DFT results

PtCd3Se3Te (P4/mmm) by r²SCAN → computed band gap 0.00 eV
ordered Mg0.25Hg0.75Se (Pm) by r²SCAN (remark: doubtful: the gap is so narrow that the bands may be crossed or inverted) → computed band gap 0.14 eV
ZnSO4 (zinc sulphate) (F-43m), P = 4.5 GPa by GLLB-SC → computed band gap 8.71 eV
C14 Fe2Nb, -4.5% biaxial strain parallel to (0001), zero out-of-plane strain by TPSS (remark: doubtful) → computed band gap 0.00 eV